Relaxed structures from a DFT study of Mg on Hf's site near the interface of amorphous HfO2 on amorphous SiO2

They can include metastable forms and reference structures, such as a clean host or a free molecule. Learned potentials proposed many of the starting structures, and made any amorphous part.

A periodic cell (Hf39MgO150Si35, net moment 2 μB), relaxed in r2SCAN:
225
Lattice="11 0 0 0 11 0 0 0 24.3671" pbc="T T T"
O 6.992 3.721 0.049
O 5.218 10.151 0.03
Mg 3.445 0.017 0.067
Hf 8.028 7.388 0.118
Si 7.932 2.393 0.177
O 0.62 8.866 0.391
O 1.13 3.328 0.597
O 6.948 1.286 0.917
Hf 4.282 7.693 0.923
O 1.687 0.274 1.104
O 9.243 2.837 1.07
Hf 10.551 4.66 1.119
O 6.243 8.009 1.246
O 9.03 8.73 1.394
Hf 10.81 10.408 1.395
O 8.694 5.851 1.487
Hf 7.2 10.056 1.457
O 8.962 0.164 1.91
O 3.96 0.849 1.915
Hf 2.297 2.121 2.01
O 3.135 9.032 2.172
O 0.627 5.856 2.308
O 4.141 3.358 2.529
O 3.446 6.603 2.487
Hf 5.627 1.92 2.664
O 0.142 1.351 2.852
O 5.813 10.753 2.924
O 7.344 3.004 2.978
O 0.227 9.128 2.97
Hf 9.212 1.867 3.058
O 9.805 4.104 3.223
Hf 7.891 4.958 3.183
Hf 1.761 7.692 3.275
O 7.553 9.119 3.298
Hf 9.351 8.254 3.376
O 1.534 3.421 3.518
Hf 3.714 10.431 3.457
Hf 4.024 5.065 3.678
O 5.986 5.489 3.66
O 2.465 0.918 3.857
O 8.169 0.572 4.34
Hf 0.365 5.023 4.272
O 8.358 6.639 4.317
O 10.932 7.114 4.412
O 5.334 1.668 4.617
O 2.208 5.925 4.637
O 2.66 8.719 4.711
Hf 6.671 10.077 4.826
Hf 1.087 1.861 4.944
O 10.004 2.272 5.14
O 4.675 10.149 5.197
O 9.278 9.068 5.296
O 3.863 3.867 5.351
O 7.654 4.401 5.442
O 6.171 8.161 5.466
O 0.278 0.078 5.634
O 4.498 6.284 5.599
Hf 6.576 6.208 5.693
O 1.286 3.827 5.824
O 10.218 5.265 5.998
Hf 9.199 0.292 6.051
Hf 9.867 7.299 6.197
Hf 4.159 8.373 6.168
Hf 4.467 2.169 6.329
Hf 9.1 3.584 6.535
O 2.434 1.596 6.569
Hf 2.84 5.202 6.608
O 7.3 10.63 6.683
O 8.417 1.798 7.15
O 8.092 6.765 7.05
O 0.491 8.023 7.137
Hf 0.849 10.056 7.212
O 2.785 9.682 7.439
O 4.897 0.539 7.546
O 3.257 7.005 7.537
O 5.943 2.859 7.581
O 9.822 10.265 7.744
O 0.103 3.116 7.814
O 3.444 3.667 7.937
O 5.124 8.753 7.933
O 1.29 5.534 7.982
O 5.865 5.742 8.057
Hf 6.792 0.951 8.216
O 8.862 4.228 8.447
Hf 1.88 2.217 8.474
O 0.855 0.489 8.645
Hf 1.709 7.431 8.806
Hf 7.82 6.008 8.932
Hf 4.065 10.311 8.983
Hf 5.144 3.979 9.231
Hf 10.861 4.637 9.185
O 9.818 6.473 9.261
Hf 4.933 7.339 9.338
O 3.337 1.248 9.5
O 8.461 1.097 9.636
O 0.453 8.937 9.598
O 6.147 10.438 9.604
O 3.222 8.457 9.72
Hf 10.109 10.77 9.717
O 6.975 7.566 9.809
O 3.846 5.745 9.93
O 5.985 2.178 10.047
O 1.399 3.504 10.207
O 6.916 4.592 10.169
O 1.1 6.243 10.468
Hf 8.004 2.875 10.576
O 9.086 9.24 10.656
O 9.874 3.674 10.836
Hf 10.428 7.651 10.901
O 4.009 3.608 11.003
Hf 7.085 9.332 11.007
O 10.855 0.873 11.127
O 5.17 8.304 11.295
O 3.932 10.562 11.256
Hf 4.225 1.645 11.39
Hf 2.621 5.041 11.437
Hf 0.299 2.594 11.858
O 9.003 6.627 11.93
Si 4.214 9.277 12.197
O 7.378 10.869 12.179
O 2.387 1.872 12.315
O 7.884 2.412 12.442
O 0.394 7.886 12.569
O 5.458 1.55 12.904
O 1.042 4.34 12.939
O 3.508 5.897 12.975
O 7.295 8.21 13.01
O 2.953 8.678 13.003
Si 7.023 1.168 13.06
Si 8.428 7.058 13.355
O 5.24 9.733 13.403
O 0.335 1.912 13.748
Si 1.861 1.425 13.822
O 1.988 10.852 13.978
Si 0.099 7.607 14.123
O 7.736 5.881 14.211
Si 6.182 8.669 14.167
O 9.656 4.166 14.256
O 9.499 7.81 14.32
Si 0.258 4.556 14.401
Si 4.334 6.039 14.353
O 5.37 7.306 14.407
Si 2.339 9.348 14.362
O 7.437 0.91 14.602
O 5.085 4.613 14.585
O 0.462 6.135 14.636
O 2.808 2.178 14.871
O 1.015 8.643 14.942
Si 8.431 4.761 15.167
O 7.04 9.387 15.336
O 3.441 9.322 15.539
O 3.455 6.287 15.709
O 7.234 3.82 15.761
O 0.718 3.874 15.79
Si 7.656 10.858 15.79
Si 5.612 3.922 15.962
O 4.949 2.467 16.266
O 9.205 10.914 16.292
Si 3.396 2.019 16.369
O 9.187 5.422 16.433
O 3.083 0.53 16.879
O 0.297 1.454 16.874
Si 3.365 9.961 17.023
O 6.837 0.299 17.106
Si 0.891 2.969 17.114
O 5.059 4.845 17.196
Si 4.17 6.216 17.174
O 2.498 2.942 17.357
O 5.255 7.389 17.431
Si 9.986 0.701 17.488
O 4.762 9.871 17.74
O 2.347 9.094 17.924
Si 8.918 5.766 17.985
O 7.547 6.543 18.101
O 9.121 1.885 18.217
Si 6.161 10.388 18.239
O 3.046 6.486 18.307
O 0.154 3.515 18.46
O 10.115 6.68 18.537
Si 6.406 7.532 18.564
O 7.007 9.04 18.552
O 10.334 10.665 18.686
O 8.725 4.413 18.835
Si 2.58 7.898 19.005
Si 9.684 3.152 19.074
O 5.925 0.245 19.565
O 1.201 7.638 19.731
Si 10.658 7.303 19.919
O 5.889 7.118 20.045
O 3.65 8.403 20.125
Si 9.849 10.285 20.192
O 9.905 8.682 20.326
O 8.34 10.761 20.506
O 9.664 2.861 20.682
Si 6.946 0.528 20.766
O 7.17 2.116 20.809
O 10.472 6.217 21.11
Si 4.712 7.605 21.058
O 10.795 0.062 21.259
Si 8.343 2.857 21.632
O 3.914 6.362 21.705
O 7.817 4.334 21.995
O 6.249 0.053 22.136
O 5.39 8.562 22.187
O 1.189 1.976 22.533
Si 0.574 0.462 22.607
O 5.186 4.291 22.619
O 1.054 7.574 22.598
Si 10.691 6.662 22.663
O 2.57 4.281 22.837
O 1.758 10.322 22.797
Si 3.896 5.248 22.889
O 8.506 2.043 23.048
Si 6.678 4.664 23.112
O 9.427 7.507 23.147
Si 6.057 9.753 23.064
O 6.802 6.197 23.502
Si 1.602 8.797 23.505
Si 2 2.953 23.564
O 10.779 5.404 23.7
O 7.479 9.357 23.769
O 3.137 8.605 23.924
O 10.677 0.383 23.956
O 3.124 2.058 24.302
O 4.036 5.989 24.309

A periodic cell (Hf39MgO150Si35), relaxed in r2SCAN:
225
Lattice="11 0 0 0 11 0 0 0 24.3671" pbc="T T T"
O 5.227 10.146 -0.001
O 6.96 3.486 0.063
Hf 8.081 7.372 0.103
Mg 3.372 10.918 0.122
Si 8.081 2.304 0.214
O 1.216 3.356 0.526
O 0.855 8.565 0.462
Hf 4.297 7.565 0.87
O 7.353 1.088 1.084
O 9.326 2.902 1.104
Hf 10.64 4.654 1.124
Hf 10.93 10.253 1.175
O 1.64 0.269 1.297
O 6.238 7.976 1.282
O 8.97 8.885 1.367
O 8.767 5.931 1.518
Hf 7.031 9.919 1.453
O 4.039 0.871 1.895
Hf 2.388 2.068 1.886
O 3.236 8.976 2.074
O 0.664 5.855 2.326
O 9.786 0.351 2.39
O 3.466 6.519 2.407
O 4.167 3.355 2.612
Hf 5.652 1.907 2.781
O 0.404 2.134 2.886
O 0.262 9.033 2.882
O 5.734 10.719 2.939
O 7.332 3.102 2.951
Hf 1.762 7.636 3.135
Hf 9.162 2.019 3.154
Hf 7.919 5.077 3.203
O 1.245 3.299 3.322
O 9.779 4.201 3.302
O 7.574 9.238 3.322
Hf 9.39 8.38 3.39
Hf 3.613 10.417 3.419
Hf 4.095 5.108 3.711
O 6.025 5.597 3.674
O 2.501 1.034 3.901
O 8.039 0.709 4.344
O 8.376 6.748 4.349
Hf 0.318 5.103 4.375
O 10.928 7.145 4.438
O 2.225 5.897 4.537
O 2.644 8.697 4.596
O 5.4 1.665 4.696
Hf 6.576 10.149 4.842
Hf 1.173 1.949 5.092
O 10.006 2.29 5.144
O 4.572 10.184 5.172
O 3.869 3.846 5.333
O 9.335 9.177 5.283
O 6.105 8.209 5.428
O 7.657 4.47 5.475
O 4.486 6.269 5.602
O 0.293 0.165 5.668
Hf 6.557 6.268 5.732
O 1.272 3.898 5.756
Hf 9.175 0.328 6.006
O 10.167 5.339 6.08
Hf 4.08 8.38 6.128
Hf 9.815 7.355 6.202
Hf 4.463 2.204 6.385
Hf 9.09 3.606 6.579
Hf 2.762 5.148 6.583
O 2.437 1.636 6.662
O 7.281 10.647 6.674
O 8.38 1.821 7.13
O 8.046 6.87 7.083
O 0.444 8.041 7.147
Hf 0.81 10.072 7.229
O 3.133 7.02 7.441
O 2.756 9.718 7.388
O 4.892 0.545 7.543
O 5.935 2.883 7.612
O 9.783 10.344 7.738
O 3.427 3.681 7.944
O 5.07 8.741 7.901
O 0.012 3.057 7.965
O 1.263 5.498 8.03
O 5.846 5.777 8.058
Hf 6.784 0.962 8.225
O 8.794 4.249 8.471
Hf 1.82 2.241 8.553
O 0.871 0.467 8.685
Hf 1.668 7.415 8.793
Hf 7.796 6.045 8.948
Hf 4.027 10.323 8.959
Hf 5.115 4.011 9.249
Hf 10.816 4.632 9.218
O 9.79 6.49 9.275
Hf 4.909 7.363 9.338
O 3.329 1.261 9.504
O 8.429 1.13 9.639
O 0.417 8.951 9.579
O 6.111 10.438 9.593
O 3.184 8.466 9.679
Hf 10.08 10.802 9.718
O 6.941 7.593 9.825
O 3.81 5.769 9.908
O 5.959 2.202 10.062
O 6.875 4.634 10.192
O 1.375 3.531 10.264
O 1.076 6.276 10.501
Hf 7.964 2.912 10.581
O 9.057 9.269 10.651
O 9.831 3.705 10.88
Hf 10.416 7.683 10.906
O 3.98 3.629 11.006
Hf 7.056 9.353 11.009
O 10.824 0.916 11.12
O 5.128 8.318 11.293
O 3.893 10.57 11.257
Hf 4.19 1.659 11.391
Hf 2.588 5.064 11.435
Hf 0.254 2.62 11.898
O 9 6.649 11.938
Si 4.184 9.293 12.203
O 7.348 10.901 12.165
O 2.356 1.875 12.324
O 7.841 2.445 12.448
O 0.359 7.962 12.584
O 5.418 1.563 12.909
O 1.042 4.353 12.956
O 3.49 5.922 12.96
O 7.279 8.225 13.001
O 2.942 8.686 13.032
Si 6.985 1.193 13.053
Si 8.417 7.079 13.359
O 5.226 9.747 13.397
Si 1.844 1.428 13.832
O 0.313 1.903 13.771
O 1.991 10.859 14.008
Si 0.076 7.648 14.134
O 9.652 4.171 14.225
O 7.727 5.89 14.202
Si 6.163 8.678 14.157
Si 4.319 6.048 14.333
O 9.474 7.837 14.337
Si 0.247 4.586 14.403
O 5.359 7.312 14.393
Si 2.339 9.356 14.396
O 7.403 0.924 14.589
O 5.064 4.618 14.558
O 0.434 6.167 14.624
O 2.786 2.19 14.878
O 1.01 8.656 14.972
Si 8.416 4.748 15.133
O 7.024 9.392 15.325
O 3.448 9.329 15.573
O 7.215 3.802 15.712
O 3.442 6.295 15.691
O 0.705 3.901 15.789
Si 7.63 10.869 15.769
Si 5.598 3.926 15.932
O 4.93 2.48 16.262
O 9.179 10.939 16.257
Si 3.379 2.028 16.372
O 9.168 5.373 16.416
O 3.079 0.538 16.889
O 0.279 1.467 16.856
O 6.797 0.301 17.076
Si 0.874 2.982 17.103
Si 4.176 6.232 17.145
Si 3.362 9.97 17.058
O 5.072 4.866 17.166
O 2.478 2.95 17.358
O 5.258 7.416 17.383
Si 9.978 0.689 17.462
O 4.732 9.896 17.837
O 2.334 9.095 17.942
Si 8.893 5.72 17.963
O 7.546 6.542 18.065
O 9.127 1.847 18.25
Si 6.17 10.4 18.242
O 3.064 6.487 18.29
O 0.13 3.528 18.443
O 10.114 6.603 18.507
Si 6.409 7.539 18.52
O 7.016 9.045 18.526
O 10.326 10.594 18.602
O 8.681 4.374 18.825
Si 2.566 7.879 19.001
Si 9.677 3.139 19.076
O 6.025 0.278 19.565
O 1.182 7.58 19.698
Si 10.64 7.242 19.884
O 5.876 7.108 19.989
Si 9.908 10.225 20.13
O 3.611 8.363 20.151
O 9.873 8.618 20.262
O 8.443 10.775 20.535
O 9.714 2.876 20.688
Si 7.036 0.52 20.78
O 7.241 2.108 20.888
Si 4.709 7.554 21.029
O 10.446 6.164 21.086
O 10.993 10.926 21.107
Si 8.433 2.843 21.685
O 3.962 6.272 21.663
O 6.303 0.009 22.119
O 7.9 4.305 22.106
O 5.411 8.51 22.145
O 1.069 7.522 22.504
Si 0.528 0.299 22.583
O 1.096 1.842 22.597
O 5.248 4.219 22.601
Si 10.71 6.613 22.628
O 2.614 4.139 22.696
Si 3.919 5.133 22.826
O 1.787 10.237 22.91
Si 6.051 9.71 23.023
O 8.658 2.012 23.081
O 9.467 7.483 23.138
Si 6.709 4.546 23.195
Si 2.008 2.859 23.494
Si 1.703 8.645 23.473
O 10.463 0.001 23.74
O 10.807 5.384 23.694
O 6.833 6.06 23.687
O 7.439 9.261 23.746
O 3.256 8.446 23.787
O 3.138 1.965 24.227
O 4.007 5.846 24.264

A periodic cell (Hf39MgO150Si35), relaxed in r2SCAN:
225
Lattice="11 0 0 0 11 0 0 0 24.3671" pbc="T T T"
O 6.974 3.372 0.103
Hf 7.968 7.265 0.109
Si 8.111 2.211 0.22
O 0.652 8.895 0.438
O 1.18 3.344 0.473
Hf 4.163 7.445 0.856
O 9.416 2.754 1.051
Hf 10.62 4.676 1.101
O 7.44 1.026 1.19
O 6.055 7.939 1.236
O 8.741 5.747 1.422
O 8.678 8.605 1.447
Hf 6.884 9.829 1.448
Hf 0.283 10.584 1.511
O 2.32 0.099 1.609
Hf 2.258 2.186 1.916
O 4.384 2.458 1.957
O 0.719 5.901 2.218
O 3.196 8.751 2.158
O 3.43 6.352 2.413
O 9.567 10.824 2.562
O 0.415 1.551 2.701
O 4.978 3.564 2.711
O 5.387 10.815 2.759
O 0.415 9.117 2.925
Hf 6.099 1.836 3.03
Hf 9.353 1.838 3.017
O 7.637 3.101 3.002
O 9.965 4.16 3.177
Hf 1.758 7.568 3.179
O 1.891 3.619 3.317
Hf 8.034 5.078 3.256
Hf 9.397 8.692 3.333
O 7.386 9.362 3.36
Hf 3.425 10.299 3.434
O 6.098 5.586 3.679
Hf 4.091 5.141 3.837
O 2.763 1.152 3.88
O 7.908 0.802 4.225
Hf 0.465 5.054 4.252
O 8.357 6.882 4.309
O 10.881 7.155 4.27
O 2.236 6.025 4.678
O 2.563 8.749 4.655
O 5.546 1.564 4.885
Hf 1.265 2.002 4.915
Hf 6.435 10.262 4.889
O 10.033 2.253 5.004
O 4.457 10.194 5.173
O 9.346 9.268 5.286
O 3.88 3.831 5.391
O 7.759 4.527 5.438
O 0.341 0.203 5.512
O 6.072 8.294 5.469
O 4.535 6.293 5.575
Hf 6.622 6.365 5.632
O 1.249 3.857 5.752
Hf 9.173 0.357 5.917
O 10.239 5.343 5.931
Hf 9.827 7.332 6.049
Hf 4.06 8.382 6.166
Hf 4.43 2.173 6.434
Hf 9.194 3.614 6.51
O 2.401 1.617 6.622
Hf 2.72 5.126 6.638
O 7.297 10.669 6.641
O 8.378 1.855 7.038
O 8.09 6.873 7.035
O 0.412 8.076 7.077
Hf 0.829 10.104 7.07
O 2.741 9.677 7.41
O 3.14 6.989 7.459
O 4.889 0.51 7.555
O 9.832 10.457 7.645
O 5.907 2.862 7.657
O 5.053 8.735 7.919
O 0.009 3.053 7.965
O 3.392 3.657 7.978
O 1.211 5.525 8.007
O 5.816 5.77 8.1
Hf 6.796 0.972 8.206
O 8.834 4.296 8.365
Hf 1.795 2.205 8.534
O 0.92 0.405 8.623
Hf 1.629 7.46 8.762
Hf 7.782 6.03 8.893
Hf 4.014 10.315 8.988
Hf 10.797 4.634 9.224
Hf 5.112 4.005 9.28
O 9.758 6.468 9.329
Hf 4.897 7.343 9.348
O 3.326 1.26 9.514
O 8.423 1.119 9.591
O 0.374 8.94 9.578
O 6.114 10.433 9.581
Hf 10.118 10.766 9.648
O 3.16 8.449 9.689
O 6.936 7.571 9.817
O 3.817 5.745 9.933
O 5.948 2.182 10.102
O 6.917 4.59 10.161
O 1.367 3.534 10.259
O 1.073 6.291 10.476
Hf 7.949 2.858 10.602
O 9.05 9.273 10.624
O 9.808 3.682 10.856
Hf 10.387 7.669 10.916
O 10.841 0.928 11.02
O 3.974 3.623 11.04
Hf 7.054 9.34 10.986
O 5.122 8.315 11.296
O 3.889 10.564 11.263
Hf 4.191 1.655 11.408
Hf 2.566 5.062 11.428
Hf 0.246 2.607 11.87
O 8.98 6.648 11.969
Si 4.176 9.285 12.209
O 7.316 10.883 12.156
O 2.338 1.861 12.322
O 7.84 2.414 12.471
O 0.342 7.934 12.595
O 5.411 1.546 12.942
O 0.993 4.338 12.953
O 3.445 5.915 12.973
O 7.255 8.223 13.015
O 2.922 8.675 13.021
Si 6.977 1.162 13.069
Si 8.39 7.078 13.382
O 5.197 9.739 13.419
O 0.27 1.868 13.735
Si 1.805 1.408 13.82
O 1.956 10.84 13.999
Si 0.049 7.627 14.143
O 9.603 4.158 14.228
O 7.691 5.893 14.226
Si 6.136 8.665 14.167
Si 4.28 6.041 14.341
Si 0.199 4.567 14.399
O 5.324 7.3 14.397
O 9.45 7.833 14.359
Si 2.308 9.338 14.383
O 7.445 0.875 14.589
O 5.02 4.609 14.566
O 0.395 6.143 14.639
O 2.727 2.176 14.881
O 0.988 8.634 14.974
Si 8.372 4.734 15.142
O 6.993 9.362 15.35
O 3.407 9.316 15.568
O 7.169 3.786 15.715
O 3.41 6.29 15.704
O 0.648 3.87 15.785
Si 7.606 10.836 15.792
Si 5.552 3.913 15.937
O 4.872 2.472 16.265
Si 3.322 2.017 16.373
O 9.129 5.348 16.43
O 9.13 10.872 16.367
O 3.024 0.526 16.891
O 0.218 1.453 16.879
O 6.714 0.317 17.044
Si 3.304 9.957 17.048
Si 0.817 2.969 17.11
O 5.038 4.854 17.176
Si 4.143 6.221 17.157
O 2.421 2.937 17.364
O 5.224 7.402 17.407
Si 9.932 0.689 17.526
O 4.673 9.869 17.823
O 2.286 9.081 17.945
Si 8.869 5.734 17.967
O 7.542 6.587 18.067
O 9.051 1.866 18.25
Si 6.094 10.421 18.215
O 3.023 6.475 18.298
O 0.073 3.521 18.451
O 10.106 6.613 18.49
Si 6.389 7.567 18.521
O 6.966 9.084 18.511
O 10.341 10.685 18.738
O 8.642 4.405 18.856
Si 2.531 7.869 19.006
Si 9.615 3.147 19.084
O 5.907 0.329 19.515
O 1.151 7.601 19.727
Si 10.607 7.254 19.875
O 5.893 7.152 20.01
O 3.585 8.332 20.16
Si 9.796 10.227 20.201
O 9.816 8.618 20.257
O 8.291 10.733 20.462
Si 6.916 0.516 20.739
O 9.64 2.848 20.691
O 7.156 2.092 20.9
Si 4.684 7.517 21.028
O 10.419 6.171 21.068
O 10.687 10.896 21.376
O 3.986 6.177 21.599
Si 8.37 2.79 21.699
O 6.192 10.946 22.055
O 7.855 4.244 22.174
O 5.296 8.45 22.221
O 1.058 1.911 22.442
O 2.596 4.058 22.619
Si 10.624 6.607 22.62
O 0.94 7.591 22.574
Si 0.468 0.407 22.68
O 5.196 4.095 22.657
Si 3.884 5.054 22.772
O 1.73 10.31 22.855
Si 5.992 9.684 23.016
O 8.606 1.893 23.059
O 9.321 7.393 23.113
Si 6.65 4.438 23.264
Si 1.963 2.823 23.442
Si 1.551 8.749 23.504
O 10.803 5.372 23.648
O 7.362 9.218 23.746
O 6.663 5.947 23.771
O 3.1 8.535 23.882
O 10.744 0.386 24.113
O 2.985 1.82 24.208
O 3.827 5.794 24.189
Mg 3.317 10.825 24.206
O 5.185 10.232 24.333

A periodic cell (Hf39MgO150Si35), relaxed in r2SCAN:
225
Lattice="11 0 0 0 11 0 0 0 24.3671" pbc="T T T"
O 6.993 3.752 0.033
O 5.197 10.137 0.009
Hf 8.042 7.408 0.139
Si 7.904 2.409 0.189
O 0.511 9.089 0.217
O 1.172 3.387 0.484
O 1.424 0.496 0.705
O 6.856 1.321 0.878
Hf 4.267 7.739 0.924
O 9.22 2.849 1.079
Hf 10.573 4.669 1.134
O 6.241 8.029 1.23
O 9.044 8.763 1.415
Hf 7.144 10.063 1.448
O 8.699 5.901 1.531
Hf 10.713 10.37 1.529
O 8.877 0.211 1.761
O 3.831 0.795 1.829
Hf 2.333 2.231 1.935
O 3.038 9.034 2.159
O 0.634 5.872 2.283
O 4.095 3.347 2.496
O 3.467 6.612 2.463
Hf 5.58 1.893 2.635
O 0.027 1.113 2.829
O 5.734 10.739 2.875
O 7.276 2.988 2.953
O 0.199 9.065 2.95
Hf 9.191 1.863 3.053
O 9.775 4.095 3.218
Hf 7.873 4.932 3.201
O 1.372 3.367 3.316
Hf 1.75 7.634 3.276
O 7.529 9.126 3.288
Hf 9.293 8.179 3.392
Hf 3.626 10.427 3.451
O 5.983 5.498 3.643
Hf 4.039 5.086 3.687
O 2.437 0.981 3.793
O 8.155 0.547 4.283
Hf 0.37 4.966 4.305
O 8.314 6.618 4.344
O 10.906 7.061 4.409
O 5.312 1.617 4.586
O 2.207 5.911 4.574
O 2.602 8.717 4.705
Hf 6.61 10.072 4.813
Hf 1.102 1.928 4.946
O 9.989 2.268 5.101
O 4.621 10.122 5.165
O 3.882 3.831 5.304
O 9.298 9.042 5.265
O 7.636 4.377 5.437
O 6.138 8.146 5.441
O 0.286 0.112 5.625
O 4.478 6.248 5.571
Hf 6.555 6.193 5.717
O 1.279 3.829 5.766
Hf 9.2 0.265 6.004
O 10.177 5.249 6.016
Hf 9.855 7.265 6.206
Hf 4.115 8.333 6.155
Hf 4.455 2.15 6.316
Hf 9.091 3.558 6.545
O 2.426 1.587 6.558
Hf 2.754 5.107 6.573
O 7.289 10.6 6.639
O 8.397 1.759 7.102
O 8.068 6.772 7.06
O 0.478 7.989 7.13
Hf 0.851 10.025 7.162
O 2.789 9.668 7.399
O 4.892 0.508 7.52
O 3.171 6.966 7.463
O 5.935 2.832 7.562
O 9.821 10.254 7.704
O 3.43 3.629 7.911
O 5.098 8.7 7.91
O 0.017 3 7.965
O 1.259 5.468 8.012
O 5.851 5.726 8.036
Hf 6.785 0.923 8.194
Hf 1.835 2.186 8.466
O 8.804 4.19 8.452
O 0.895 0.406 8.628
Hf 1.69 7.378 8.797
Hf 7.805 5.987 8.933
Hf 4.042 10.294 8.959
Hf 5.128 3.957 9.207
Hf 10.832 4.576 9.203
O 9.792 6.433 9.278
Hf 4.92 7.32 9.343
O 3.329 1.228 9.49
O 8.451 1.07 9.605
O 0.434 8.895 9.584
O 6.13 10.402 9.575
O 3.207 8.431 9.689
Hf 10.117 10.74 9.681
O 6.955 7.538 9.82
O 3.815 5.726 9.895
O 5.978 2.15 10.021
O 1.401 3.488 10.237
O 6.885 4.574 10.165
Hf 7.992 2.855 10.543
O 1.092 6.233 10.493
O 9.077 9.222 10.629
O 9.852 3.655 10.864
Hf 10.426 7.63 10.903
O 4.014 3.593 10.983
Hf 7.081 9.318 10.987
O 10.86 0.865 11.079
O 3.919 10.544 11.248
O 5.157 8.292 11.298
Hf 4.223 1.629 11.372
Hf 2.605 5.014 11.418
Hf 0.287 2.569 11.86
O 9.015 6.624 11.973
Si 4.213 9.273 12.2
O 7.365 10.857 12.156
O 2.392 1.866 12.315
O 7.881 2.396 12.415
O 0.384 7.942 12.568
O 5.458 1.536 12.896
O 1.026 4.322 12.942
Si 7.025 1.157 13.041
O 3.502 5.883 12.951
O 7.301 8.224 13.017
O 2.966 8.668 13.026
Si 8.44 7.085 13.387
O 5.239 9.742 13.403
O 0.333 1.87 13.745
Si 1.873 1.427 13.822
O 2.047 10.861 14.007
Si 0.104 7.641 14.119
Si 6.179 8.677 14.164
O 9.643 4.177 14.27
O 7.749 5.927 14.273
Si 4.326 6.046 14.323
O 9.508 7.855 14.341
Si 0.246 4.574 14.391
O 5.361 7.313 14.382
Si 2.368 9.349 14.384
O 7.48 0.897 14.578
O 5.091 4.631 14.578
O 0.45 6.155 14.609
O 2.794 2.22 14.868
O 1.036 8.653 14.955
Si 8.438 4.781 15.198
O 7.029 9.392 15.346
O 3.463 9.323 15.574
O 3.439 6.303 15.676
O 7.231 3.847 15.787
O 0.708 3.895 15.784
Si 7.63 10.871 15.798
Si 5.608 3.96 15.966
O 4.929 2.515 16.282
Si 3.379 2.058 16.364
O 9.147 10.916 16.411
O 9.219 5.405 16.473
O 3.076 0.56 16.858
O 0.251 1.489 16.898
O 6.728 0.349 17.048
Si 3.344 9.994 17.04
Si 0.867 3.001 17.114
Si 4.168 6.271 17.133
O 5.057 4.903 17.188
O 2.471 2.96 17.365
O 5.25 7.458 17.354
Si 9.948 0.76 17.552
O 4.696 9.912 17.848
O 2.289 9.144 17.922
Si 8.91 5.819 17.999
O 7.526 6.586 18.029
O 9.07 1.964 18.232
Si 6.128 10.445 18.227
O 3.06 6.551 18.279
O 0.134 3.565 18.459
Si 6.403 7.6 18.483
O 7.012 9.107 18.484
O 10.065 6.785 18.558
O 10.355 10.818 18.822
O 8.729 4.498 18.908
Si 2.566 7.943 18.989
Si 9.671 3.214 19.091
O 5.955 0.305 19.562
O 1.207 7.63 19.733
Si 10.656 7.357 19.94
O 5.888 7.202 19.969
O 3.629 8.472 20.105
Si 9.847 10.36 20.295
O 9.974 8.764 20.388
O 8.322 10.776 20.581
O 9.687 2.871 20.693
Si 6.936 0.574 20.792
O 7.184 2.155 20.846
Si 4.725 7.676 20.997
O 10.446 6.263 21.119
O 10.7 0.128 21.48
O 3.949 6.427 21.646
Si 8.378 2.87 21.661
O 7.879 4.356 22.016
O 5.408 8.608 22.139
O 6.211 0.105 22.151
O 1.368 2.071 22.376
Si 0.782 0.577 22.558
O 5.228 4.359 22.568
O 1.05 7.604 22.588
Si 10.674 6.702 22.673
O 1.875 10.374 22.689
O 2.61 4.4 22.763
Si 3.951 5.333 22.837
Si 6.063 9.774 23.049
O 8.54 2.042 23.076
Si 6.714 4.702 23.097
O 9.427 7.569 23.156
Si 1.596 8.857 23.448
Si 2.103 3.057 23.487
O 6.845 6.233 23.484
O 10.752 5.451 23.716
O 7.479 9.389 23.763
O 3.096 8.631 23.93
O 0.219 0.722 24.193
O 3.232 2.177 24.224
Mg 3.499 0.129 24.322
O 4.087 6.061 24.262
